formula; space group; system; functional; result
CrHfCN; P4/mmm; F substituting for C, 1 in 8; PBEsol+DMFT; "largest lasting moment of a d shell in the paramagnet 2.997 μB; largest instantaneous moment of a d shell 3.316 μB"
IrCo2Ga; F-43m; (110) surface, 8.2 Å film; PBEsol+DMFT; "largest lasting moment of a d shell in the paramagnet 1.816 μB; largest instantaneous moment of a d shell 1.998 μB; mass enhancement of the quasiparticles 4.971"
PdHfGe; Cmc21; -; PBEsol+DMFT; "largest lasting moment of a d shell in the paramagnet 0.012 μB; largest instantaneous moment of a d shell 0.812 μB; mass enhancement of the quasiparticles 1.009"
NbZr4C2N3; R3m; Sn atom occupying a Zr lattice site (site 2 of 4), 25% Sn; PBEsol+DMFT; "largest lasting moment of a d shell in the paramagnet 0.130 μB; largest instantaneous moment of a d shell 1.598 μB"
α-dicobalt silicide; -; Zn atom occupying a Co lattice site (site 2 of 2), 1 in 16; PBEsol+DMFT; "largest lasting moment of a d shell in the paramagnet 0.343 μB; largest instantaneous moment of a d shell 1.417 μB"
lead diselenide; I4/mcm; Ti atom occupying a Pb lattice site, 1 in 8; PBEsol+DMFT; "largest lasting moment of a d shell in the paramagnet 1.710 μB; largest instantaneous moment of a d shell 2.109 μB"
Mg2RuCoSb2; C2/c; neutral Ru-on-Sb antisite, 24-atom cell; PBEsol+DMFT; "largest lasting moment of a d shell in the paramagnet 0.574 μB; largest instantaneous moment of a d shell 1.592 μB"
Ga2Ti6C; P4/mmm; -; PBEsol+DMFT; "largest lasting moment of a d shell in the paramagnet 0.343 μB; largest instantaneous moment of a d shell 1.678 μB"
CoFeSn2Zr2; P4212; -; PBEsol+DMFT; "largest lasting moment of a d shell in the paramagnet 0.878 μB; largest instantaneous moment of a d shell 1.922 μB; mass enhancement of the quasiparticles 1.761"
RuIrO4; Cmmm; -; PBEsol+DMFT; "largest lasting moment of a d shell in the paramagnet 0.361 μB; largest instantaneous moment of a d shell 1.500 μB"
Zr2TiGa2; P4/mbm; (101) surface, 5.0 Å film; PBEsol+DMFT; "largest lasting moment of a d shell in the paramagnet 0.326 μB; largest instantaneous moment of a d shell 1.667 μB; mass enhancement of the quasiparticles 1.124"
PdPt2Se6; P-31m; 2D slab, 1 layer; PBEsol+DMFT; "largest lasting moment of a d shell in the paramagnet 0.000 μB; largest instantaneous moment of a d shell 0.975 μB"
PtN2; Pa-3; Mn substituting for Pt, 25% Mn; PBEsol+DMFT; "largest lasting moment of a d shell in the paramagnet 3.299 μB; largest instantaneous moment of a d shell 3.496 μB"
Co2CaSi2N; I4/mmm; O atom occupying a N lattice site, 1 in 5; PBEsol+DMFT; "largest lasting moment of a d shell in the paramagnet 0.134 μB; largest instantaneous moment of a d shell 1.337 μB"
GaTi2N; P63/mmc; -; PBEsol+DMFT; "largest lasting moment of a d shell in the paramagnet 0.063 μB; largest instantaneous moment of a d shell 1.548 μB"
Nb24Te7Br; Pmmm; middle pair; PBEsol+DMFT; "largest lasting moment of a d shell in the paramagnet 0.102 μB; largest instantaneous moment of a d shell 1.743 μB"
Co3Fe4; R-3m; -; PBEsol+DMFT; "largest lasting moment of a d shell in the paramagnet 2.322 μB; largest instantaneous moment of a d shell 2.626 μB"
D019 Co3W; -; Au atom occupying a Co lattice site, 1 in 18; PBEsol+DMFT; "largest lasting moment of a d shell in the paramagnet 0.267 μB; largest instantaneous moment of a d shell 1.474 μB"
NiIr4; R-3m; (0001) facet, 10.7 Å film; PBEsol+DMFT; "largest lasting moment of a d shell in the paramagnet 0.178 μB; largest instantaneous moment of a d shell 1.043 μB; mass enhancement of the quasiparticles 1.149"
Al3Fe2Ru; P4/mmm; neutral Fe on the Ru site, 24-atom cell; PBEsol+DMFT; "largest lasting moment of a d shell in the paramagnet 1.465 μB; largest instantaneous moment of a d shell 2.106 μB"
NiRu2PtGe4; Pm; -; PBEsol+DMFT; "largest lasting moment of a d shell in the paramagnet 0.092 μB; largest instantaneous moment of a d shell 1.463 μB"
Cu2AgPSe4; I-42m; Co atom occupying a Cu lattice site, 1 in 8; PBEsol+DMFT; "largest lasting moment of a d shell in the paramagnet 1.902 μB; largest instantaneous moment of a d shell 1.992 μB"
SnVSe4; P-1; -; PBEsol+DMFT; "largest lasting moment of a d shell in the paramagnet 1.012 μB; largest instantaneous moment of a d shell 2.015 μB; mass enhancement of the quasiparticles 1.734"
Pt3Co; Pm-3m; Fe atom occupying a Co lattice site, 1 in 8; PBEsol+DMFT; "largest lasting moment of a d shell in the paramagnet 2.878 μB; largest instantaneous moment of a d shell 3.031 μB"